Calculated properties

Formula, Case, Functional, Mean Ca-N bond length [Å], Mean Ca-C bond length [Å], Shortest intermolecular H-H contact [Å], Shortest intermolecular C-H contact [Å], Shortest intermolecular C-C contact [Å]
solid Ca(C13H25N2)2 (C13H25N2 has SMILES CC(=CC(C)=NC(C)(C)C)[N-]C(C)(C)C), "molecular crystal, space group P21/c, 4 formula units per primitive cell, hypothetical packing copied from the Sr analogue", rev-vdW-DF2, 2.349, 2.843, 2.02, 2.73, 3.63